Calculated properties

Crystal & Space group & System & Theory & Result & measured \\
\hline
Ba$_2$SrB$_2$O$_6$ & R$\bar{3}$m & - & DFT-PBEsol & lowest zone-centre optic mode frequency (negative when imaginary) 88.00 cm^-1; mean electronic dielectric constant ε$_∞$ 3.410; mean phonon thermal conductivity κ$_{ph}$ at a temperature of 300 K 1.635 W/m-K; phonon thermal conductivity along the c-axis at 300 K 1.744 W/m-K; orientation-averaged phonon thermal conductivity at 300 K for isotopically pure material 1.644 W/m-K; isotropically averaged refractive index n(λ → ∞) 1.847 & - \\
WTiS$_3$Te & P3m1 & - & r2SCAN+D3(BJ) & average DOS within approximately ±0.2 eV of the Fermi level 0.415 states/eV per atom; near-E$_F$ spin polarization 28.06 %; maximum local spin moment 0.082 μ_B & - \\
Pb$_2$CrO$_4$ & I4/mmm & in the Ba$_2$CrO$_4$ lattice & DFT-PBEsol & mean nearest-neighbour distance 2.147 angstrom; mean Pb-site bond distance (CN = 9) 2.732 angstrom & - \\
HfNb$_2$C$_3$ & P$\bar{3}$m1 & - & SevenNet-l3i5 (machine-learned potential) & volume 11.8 Å3/atom & - \\
YNbO$_4$ (yttrium niobate) & P2/c & - & DFT-HSE06 & computed energy band gap 5.05 eV & YNbO4 (C2/c): optical gap = 4.4 eV (luminescence excitation spectrum) \\
CsNO$_2$ (cesium nitrite) & C2 & - & DFT-HSE06 & volume 25.5 Å3/atom & - \\
Ba$_2$Sb$_2$O$_7$ & Imma & - & EV93 & mean electronic dielectric constant ε$_∞$ 4.060; isotropically averaged refractive index n(λ → ∞) 2.015 & - \\
GaBP$_2$ & R3m & - & DFT-r2SCAN & lattice constant a 3.528 angstrom; cell length c 17.61 angstrom; crystallographic density D$_x$ 3.740 g cm⁻³; mean nearest-neighbour distance 2.075 angstrom; shortest bond length from Ga to its first coordination sphere 2.251 angstrom; longest Ga bond length in the first coordination shell 2.337 angstrom & - \\
Sr$_2$Ga$_2$Al$_2$TeS$_7$ & Cm & +1.2% strain applied along the [100] axis & DFT-PBEsol & volume 24.1 Å3/atom & - \\
B$_3$N$_2$As & P3m1 & at 4 GPa & DFT-r2SCAN & e-ph resistivity at 300 K (I ∥ ab) 20.30 μΩ cm; phonon-limited resistivity along the c axis at 300 K 36.82 μΩ cm; electron-phonon coupling parameter 0.305; conduction-electron mean free path at 300 K 14.52 nm & - \\
Cu$_2$SiO$_4$ & I$\bar{4}$2d & (001) biaxial strain, ε = +0.8% & LDA+U & maximum local spin moment 0.696 μ_B & - \\
CuAl$_3$ & Pm$\bar{3}$m & in the TiAl$_3$ lattice & DFT-r2SCAN & electron-phonon resistivity at 300 K 5.8 μΩ cm & - \\
hexagonal niobium diboride & - & - & optPBE-vdW & volume 9.4 Å3/atom & - \\
NiSnSb & F$\bar{4}$3m & - & PBEsol+DMFT & largest lasting magnetic moment of any d shell in the paramagnetic regime 0.060 μ_B; largest instantaneous d-shell moment m$_{inst}$ 0.959 μ_B; quasiparticle mass enhancement 1/Z 1.139 & - \\
AgCl₆Fr₂In & Fm3̄m, cubic & - & DFT-r2SCAN & lattice constant a 10.58 angstrom; crystallographic density D$_x$ 4.944 g cm⁻³; mean nearest-neighbour distance 2.805 angstrom; average distance d$_{avg}$ from Fr to the 12 nearest atoms 3.742 angstrom & - \\
InB$_4$P$_4$Sb & I$\bar{4}$ & in the GaB$_4$P$_4$Sb lattice & DFT-HSE06 & computed energy band gap 1.66 eV & - \\